Simulation summary

Task: estimate the HSE06 result for niobium on the hafnium site in amorphous Hf0.3333O0.6667 (site-to-site average) (remark: this method failed its lab check; a learned potential made the glass).
Answer: Anderson effective correlation energy U for the 0 charge state 0.80 eV